{"compound": "Ga2ScAlO6", "space_group": "P1, #1", "system": "+0.5% biaxial strain in the (100) plane", "method": "PBE0+D3(BJ)-ATM", "calculated E_g (direct) [eV]": 5.786}